First-principles data

compound & symmetry & case & functional & near-Fermi-level density of states (DOS, window half-width ≈ 0.4 eV) [states/eV per atom] \\
\hline
Si5C & I-4m2 & - & r²SCAN & 0.049 \\
Ta3Hf3BC5 & #8 & Ti substituting for Ta (Ti(Ta)) (next to 1 B and 5 C), 11.1% Ti doping & GGA-PBEsol & 0.260 \\